Computed values

formula; symmetry; method; remark; result
Al8Mo3; C2/m; r2SCAN; "not checked against measurements; it has a gap in HSE06, so may be no metal"; "closed electron pocket share of the Fermi surface area 50 %; relative Fermi surface area of closed hole-like pockets 50 %"
rhombohedral SrCu2Ga; R-3m, #166; r2SCAN; not checked against measurements; "open-sheet share of the Fermi surface area 96 %; closed electron pocket share of the Fermi surface area 3 %"